DFT results

Na2BaMo2O8 in C2/c | r2SCAN | ΔE vs. competing phases 40 meV per atom
SrO2 in Cmce, temperature: 600, bands: hse06, carriers: electrons, doping: 21 | phonons at Γ and the response to a field (r2SCAN) | static relative permittivity supplied to AMSET 12.3 | effective POP energy 48 meV
CaCu2Au3 in P6/mmm | r2SCAN | calculated energy band gap 0.00 eV
Cd2Ni3O8 in C2/m, temperature: 300 | r2SCAN+U+rVV10 | maximum directional κ_L at 300 K from the r2SCAN+U phonon Boltzmann transport equation 15.76 W/m·K | r2SCAN+U BTE mean phonon thermal conductivity at 300 K neglecting phonon-isotope scattering 13.74 W/m·K | Γ_4ph/Γ_total of heat-carrying phonons at 300 K (r2SCAN+U, BTE) 3.6 % | r2SCAN+U BTE phonon MFP at 50% thermal conductivity accumulation at 300 K 82.1 nm | κ_L along a at 300 K (BTE, r2SCAN+U) 12.06 W/m·K | b-axis κ_L at 300 K from the phonon BTE with r2SCAN+U 13.00 W/m·K
CaErSe₂ in No. 123 | r2SCAN | rigidity modulus 44.8 GPa | Young's modulus E 111 GPa
B₂CoFe in No. 119 | r2SCAN | total magnetic moment per atom 0.47 μB/atom
Cu₂O₈Sr₅ in No. 139 | Boltzmann equation in r2SCAN+U | off-diagonal share of the phonon thermal conductivity at 300 K in an r2SCAN+U BTE calculation 9.13 % | ratio of κ_ph along the most conductive direction to that along the least conductive (300 K, Boltzmann equation, r²SCAN+U) 1.20 | minimum over directions of the lattice thermal conductivity κ_l at 300 K from Boltzmann transport using r2SCAN with a Hubbard U correction 4.52 W/m·K | mean fractional linewidth ⟨Γ/ω⟩ at T = 300 K from the r2SCAN+U phonon Boltzmann equation 2.45 % | r2SCAN+U BTE lattice thermal conductivity κ_lat at 300 K, averaged over x, y and z 4.81 W/m·K
Sn5Sb2 in R-3m | rev-vdW-DF2 | total magnetic moment per atom 0.00 μB/atom
Be₂Ni₃Si₂ in No. 160 | phonons alone in r2SCAN, at 300 K | electronic mean free path ℓ at T = 300 K calculated with r²SCAN 14.3 nm
O₁₁SnTa₄ in No. 13 | HSE06 | total magnetic moment per atom 0.00 μB/atom
B₄ErW in No. 191 | r2SCAN (remark: without scattering by electrons; metallic, and in good metals electrons carry most of the heat; the lattice part leaves out scattering by electrons, so may be too high) | lattice thermal conductivity κ_a at 300 K from r2SCAN BTE calculations 50.92 W/m·K | lattice thermal conductivity along the b axis at 300 K (BTE, r2SCAN) 50.92 W/m·K | lattice thermal conductivity along [001] at 300 K obtained by solving the BTE with r2SCAN force constants 23.93 W/m·K | direction-averaged phonon thermal conductivity of the isotopically pure crystal at 300 K from the Boltzmann transport equation with r2SCAN 50.90 W/m·K | κ_L along the highest-κ direction at 300 K (r2SCAN, BTE) 50.92 W/m·K
AuInNb₆ in No. 123 | r2SCAN | atomic volume 18.3 Å3/atom
Al₈F₃MgNO₁₃ in No. 2 | r2SCAN+rVV10 | atomic volume 9.1 Å3/atom
CTa in No. 194 | r2SCAN+rVV10 | average interband ε_2 from 800 to 2500 nm 69.7 | average 700–1350 nm optical absorption per particle volume for a small spherical nanoparticle in water 3.3 μm² per μm³ | average 400–700 nm optical absorption per particle volume for a small spherical nanoparticle in water 24.7 μm² per μm³
delafossite CuO₂Y in No. 166, temperature: 300 | Boltzmann equation in r2SCAN | BTE-calculated mean phonon thermal conductivity κ_ph at 300 K using the r²SCAN functional 20.21 W/m·K | lowest directional κ_L at 300 K (r2SCAN, phonon BTE) 18.54 W/m·K | κ_ph anisotropy ratio (max/min, 300 K, r2SCAN-BTE) 1.27 | mean phonon Γ/ω at 300 K (r2SCAN BTE) 1.79 % | fraction of the phonon thermal conductivity carried by interband tunneling at 300 K (r2SCAN BTE) 0.50 %
SrCa3Al3Si5 in P-6m2 | r2SCAN | total magnetic moment per atom 0.00 μB/atom